compound & symmetry & method & result \\
\hline
SrCa2 & Cmcm, No. 63 & r2SCAN & formation enthalpy -0.01 eV/atom \\
Sr2Pd3CuGa4 & P-4m2, No. 115 & r2SCAN & absorptive part of the interband relative permittivity at 3 eV 4.5; absorptive part of the interband relative permittivity at 5 eV 4.6 \\